Task: estimate the GGA-PBEsol result for CuAl2-type NiTa2.
Answer: bulk modulus B 234 GPa

Task: estimate the PET-OMat-S (machine-learned potential) result for trigonal CdF6InMo in P312.
Answer: bulk modulus B 28 GPa

Task: estimate the SG4 result for hexagonal CaCdOTe in P63mc.
Answer: bulk modulus B 52 GPa

Task: estimate the PET-MAD-S 1.6 (machine-learned potential) result for In2Al2N3Sb in Cm.
Answer: bulk modulus B 96 GPa

Q: What does rev-vdW-DF2 give for monoclinic PtS4Se2SnZr in Cm?
A: The bulk modulus B is 33 GPa.

Q: What does PET-MAD-S 1.6 (machine-learned potential) give for cubic HfLiRhSi in F-43m?
A: The bulk modulus B is 149 GPa.

Task: estimate the vdW-DF3-opt2 result for orthorhombic ordered GaP0.25As0.25Sb0.5 in Pmm2.
Answer: bulk modulus B 57 GPa

Task: estimate the PET-MAD-S 1.6 (machine-learned potential) result for Ta3W2Mo in P3m1.
Answer: bulk modulus B 183 GPa

Q: What does HSE give for orthorhombic AuPtRhZr in Pmmm?
A: The bulk modulus B is 217 GPa.

Q: What does rigid-ion Morse (force field) give for orthorhombic Mg2NiO3 in Immm?
A: The bulk modulus B is 176 GPa.

Task: estimate the GGA-PBEsol result for monoclinic ordered Sc0.4In0.2Al0.4N in C2/m.
Answer: bulk modulus B 209 GPa

Q: What does SevenNet-l3i5 (machine-learned potential) give for SrMgGa2 in R3m?
A: The bulk modulus B is 26 GPa.

Task: estimate the PET-OMAD-S (machine-learned potential) result for Cu2CdTiS2Se2 in C2.
Answer: bulk modulus B 73 GPa

Task: estimate the GGA-PBEsol result for K2Mg2PSb in P4mm.
Answer: bulk modulus B 28 GPa

Task: estimate the PET-OMAD-S (machine-learned potential) result for cubic Ba2NbO6Zr in Fm-3m.
Answer: bulk modulus B 166 GPa

Q: What does PET-OMAD-S (machine-learned potential) give for orthorhombic CHf4N3 in Pmmm?
A: The bulk modulus B is 258 GPa.

Task: estimate the GGA-PBEsol result for monoclinic Co2MoTa2V in C2/m.
Answer: bulk modulus B 249 GPa

Q: What does PET-OMAD-S (machine-learned potential) give for AuBiS2 in R-3m?
A: The bulk modulus B is 50 GPa.

Q: What does PET-OMat-S (machine-learned potential) give for AlZr3Ti2 in P4/mmm?
A: The bulk modulus B is 91 GPa.

Q: What does PET-MAD-S 1.6 (machine-learned potential) give for tetragonal ordered In0.8Al0.2Sb in I-4?
A: The bulk modulus B is 44 GPa.

Task: estimate the GGA-PBEsol result for trigonal BaO8P2Zr in P-3m1.
Answer: bulk modulus B 70 GPa

Task: estimate the PET-OMAD-S (machine-learned potential) result for monoclinic Ir2RhS6Te3 in C2/m.
Answer: bulk modulus B 96 GPa

Q: What does GGA-PBEsol give for HfZr3O8 in C222?
A: The bulk modulus B is 185 GPa.

Task: estimate the rVV10 result for rhombohedral Bi2Ge3SeTe5 in R3m.
Answer: bulk modulus B 32 GPa

Task: estimate the PET-OMAD-S (machine-learned potential) result for hexagonal InZn6Zr2 in P6/mmm.
Answer: bulk modulus B 87 GPa

Q: What does PET-MAD-S 1.6 (machine-learned potential) give for trigonal GaH6PbTl in P3m1 (remark: doubtful: the cell is unstable against strain in DFT)?
A: The bulk modulus B is 20 GPa.

Q: What does PET-OMAD-S (machine-learned potential) give for K2Te5 in C2/m?
A: The bulk modulus B is 19 GPa.

Q: What does DFT-LDA give for monoclinic BiS2SbTe in Cm?
A: The bulk modulus B is 46 GPa.

Q: What does r²SCAN give for MgIn2GeN4 in I-42m?
A: The bulk modulus B is 149 GPa.

When CaCrO4 (I41/amd) at ambient pressure is measured, the bulk modulus is 103.7 GPa.
Q: What does PET-OMAD-S (machine-learned potential) give for tetragonal calcium chromate in I41/amd (under an applied pressure of 2.5 GPa)?
A: The bulk modulus B is 89 GPa.

Q: What does GGA-PBEsol give for tetragonal InMnSn in P4/nmm?
A: The bulk modulus B is 63 GPa.

Q: What does SevenNet-l3i5+D3(BJ) (machine-learned potential) give for tetragonal GaO2SY in P4mm?
A: The bulk modulus B is 99 GPa.